r²SCAN predicts that the N2VY (11-20) surface (space group P6_3/mmc) (6.1 Å film) has an average nearest-neighbour interatomic distance of 1.989 Å, a film thickness (nucleus to nucleus) of 5.296 Å and a minimum distance between any two atoms of 1.847 Å. r2SCAN+rVV10 predicts that the AlFeGe (001) surface (space group P4/nmm) (21.9 Å film) has an electronic DOS in a window of about ±0.2 eV centered on the Fermi energy of 0.501 states/eV per atom. HSEsol gives the Cs2H4Ni (100) surface (space group I4/mmm) (12.2 Å film) a VBM depth below vacuum of 4.12 eV. BEEF-vdW gives MnNi6Ta (space group P4/mmm) a net magnetic moment μ of 0.56 Bohr magnetons per atom. HISS predicts that AgPt3 (space group P-6m2) has an electronic DOS in a window of about ±0.4 eV centered on the Fermi energy of 0.594 states/eV per atom. HSE06+D3 gives a sheet of HgSe (space group Pnma) (2 layers) a cleavage energy E_cl of 0.34 J/m^2. GGA-PBEsol gives the CaMn2NP (100) surface (space group Cmcm) (5.3 Å film) a WF of 3.79 eV. GGA-PBEsol predicts that the AuBaSn (100) surface (space group Imm2) (4.9 Å film) has an electron affinity of 2.86 eV. SOGGA predicts that Sr substituting for Y in YRuAl11 (space group C2/m) (1 in 4) has an electronic DOS in a window of about ±0.4 eV centered on the Fermi energy of 0.405 states/eV per atom. HSE predicts that a neutral Cu interstitial in CSi15 (space group Cmm2) (32-atom cell, Si-rich) (remark: doubtful: it includes the strain energy of another functional's geometry) has a defect formation energy of 1.46 eV. PBEsol+DMFT predicts that the (001) surface of GdMnO3 (space group Pnma) (10.6 Å film) (remark: not the ground state) has a largest screened d-shell local moment in the paramagnetic phase of 3.876 μ_B and a largest instantaneous d-shell magnetic moment of 3.969 μ_B. r²SCAN gives AuGa6Y (space group P4/mmm) a lattice parameter along the a axis of 4.471 Å and a cell length c of 7.645 Å.